Simulation summary

With GW (G0W0@LDA), we obtain for ordered CsCl$_{0.5}$Br$_{0.5}$ (space group P4/mmm) (biaxially strained by +3.6% in the (001) plane, cell otherwise fixed) a calculated band gap of 6.79 eV.
Calculations on MnIn$_{2}$F$_{4}$ (space group I4/mmm) with LDA+U yield a calculated band gap of 1.57 eV.